Within PBEsol ΔSCF on r²SCAN geometries, a Ta atom (bonded to 5 N at 1.90 to 2.42 Å; 1.9 Å from the defect's centre; in the electrode's outer plane) at an O vacancy (2.0 Å into the amorphous HfO2 from the electrode's outer plane) in a stack of amorphous HfO₂ layer between (001)-oriented TaN electrodes with an additional 4.8 oxygen atoms per square nanometre (remark: atoms' shifts narrowly missed their lab check; one small model of the interface; the stack has a lower, rebuilt form; includes a wider rearrangement of the stack; atoms move off their sites) is found to have a ΔBE (Ta 4f, same atom, with defect minus without) of 0.09 eV, an initial-state term of ΔE_B(Ta 4f) relative to the same atom in the defect-free model of -0.07 eV and a core-hole screening contribution to the Ta 4f shift with respect to the same atom in the absence of the defect of 0.16 eV.
Ta_Zr-Ge_Zr in baddeleyite (zirconium dioxide) (charge -1, atom: Ta with 7 O at 1.96 to 2.27 Å, part of the defect) was studied in HSE06 ΔSCF on r²SCAN geometries (remark: such values missed their lab check, which had only other elements; the frozen core may make Ta's shifts 10 to 20% too large), where its Ta 4f binding energy minus that of tantalum substituting for zirconium in charge state +1 equals -0.74 eV.